Be15Hf6Ni8 (Fm-3m): theory against experiment

Lattice constant a. Calculations give 10.95 Å with DFT-PBE. Measurements give 10.99 Å (G phase, Mg6Cu16Si7 type).